Calculated properties

* CsRbNa4AsP [No. 5]: GGA-PBEsol energy relative to the composition-weighted average of CsRbNa4As2 and CsRbNa4P2 in their Pmm2 forms 0.239 meV atom⁻¹